When pyrochlore cadmium osmate (-3% [111] uniaxial strain, lateral dimensions fixed) is calculated with r2SCAN, the density of states within about 0.4 eV of the Fermi level is 0.542 states/eV per atom, the energy relative to the unstrained cell is 12.01 meV/atom and the uniaxial stress, positive in tension is -10.29 GPa.
We ran PBEsol on Ca3Cu2O4Cl2 (I4/mmm) and found that its density of states within about 0.4 eV of the Fermi level is 0.141 states/eV per atom.
When WMo3N4 (Fdd2) is calculated with r2SCAN, the density of states within about 0.4 eV of the Fermi level is 0.397 states/eV per atom and the energy relative to the C2/m order is -2.186 meV/atom.
We ran LDA on Ta2VC3 (C2/m) (C2/m atomic arrangement) and found that its density of states within about 0.4 eV of the Fermi level is 0.423 states/eV per atom.
When Eu4Ag3InAs4 (P-6m2) is calculated with RPBE (remark: doubtful), the density of states within about 0.4 eV of the Fermi level is 0.286 states/eV per atom and the spin polarisation near the Fermi level is 20.62 %.
We ran r2SCAN on Ti3V3C2N4 (C2/m) and found that its density of states within about 0.4 eV of the Fermi level is 0.491 states/eV per atom.
When PdNi5Al6 (C2/m) is calculated with SCAN, the density of states within about 0.4 eV of the Fermi level is 0.396 states/eV per atom.
We ran r2SCAN on Si8C7Ge (Pm) (+2.4% [001] uniaxial strain) and found that its density of states within about 0.4 eV of the Fermi level is 0.068 states/eV per atom, its energy relative to the unstrained cell is 8.081 meV/atom and its uniaxial stress, positive in tension is 9.326 GPa.
We ran PW91 on TiVO4 (Pc) and found that its density of states within about 0.4 eV of the Fermi level is 0.358 states/eV per atom and its largest spin moment on one atom is 0.917 μB.
We ran PBE on ordered W0.75Mo0.25Si2 (C2/m) (+3% biaxial strain parallel to (010), zero out-of-plane strain) and found that its density of states within about 0.4 eV of the Fermi level is 0.158 states/eV per atom.
When Ta3Nb2VN6 (P3) (ε_biax = +2.4% in the (0001) plane) is calculated with r²SCAN+SOC, the density of states within about 0.4 eV of the Fermi level is 0.144 states/eV per atom.
When AlB5As6 (Amm2) (at p = 1 GPa) is calculated with LDA (remark: doubtful), the density of states within about 0.4 eV of the Fermi level is 0.086 states/eV per atom.
When ordered Hf0.75Zr0.25N (C2/m) (C2/m-type order, 46% pairs of dissimilar atoms) is calculated with LDA, the density of states within about 0.4 eV of the Fermi level is 0.281 states/eV per atom.
When Li2Au3F6 (C2/m) is calculated with r²SCAN+D4 (remark: doubtful: the average over energy may be far from the value at the Fermi level itself, and can even change the other way), the density of states within about 0.4 eV of the Fermi level is 0.385 states/eV per atom.
When ordered W0.25Mo0.75O2 (Cmmm) (using the WRu3O8 cell parameters) is calculated with r2SCAN, the density of states within about 0.4 eV of the Fermi level is 0.440 states/eV per atom.
When ScRh6C2Te2 (Pm) is calculated with PBEsol, the density of states within about 0.4 eV of the Fermi level is 0.548 states/eV per atom.